Computed values

AgMnOSe (space group P4/nmm) by r2SCAN meta-GGA → volume scaling exponent of the magnetic moment 0.44, hydrostatic bulk modulus 72.3 GPa
MnNiSb4 (space group P2/m, No. 10) by r2SCAN meta-GGA → average manganese spin moment with its induced spin polarisation included 3.05 Bohr magnetons
La3PdAl3Si2 (space group P-62m) by r2SCAN meta-GGA (remark: metallic, and in good metals electrons carry most of the heat) → electronic part of the thermal conductivity at room temperature derived from the electrical resistivity via the W–F law 6.0 W/(m·K), B/G 2.22, longitudinal sound velocity 4.75 km/s, transverse wave speed cT 2.52 km/s, Debye-averaged speed of sound 2.82 km/s, Debye temperature θD 298 K, lower limit of lattice thermal conductivity 0.69 W/(m·K)
CrMn2Pt (space group P4/mmm) by r2SCAN meta-GGA → elastic stiffness constant C11 194 GPa, elastic stiffness constant C12 78.2 GPa, elastic stiffness constant C13 106 GPa, elastic stiffness constant C33 211 GPa, elastic stiffness constant C44 108 GPa, elastic stiffness constant C66 118 GPa